DFT results

Crystal  System  Theory  Remark  C_Q (e²qQ/h) of ¹⁷O [MHz]
amorphous In-Zn oxide (In:Zn = 2:1)  O atom (bonded to 4 In; to 3 In without the defect; 3.72 Å from the defect) at an O vacancy (charge +2; the missing O was bonded to 4 In; nearest metals In at 2.4 Å, In at 2.4 Å, In at 2.7 Å, In at 2.9 Å and Zn at 3.6 Å)  HSE06 on r2SCAN geometries  such values missed their lab check; a learned potential made the glass  2.28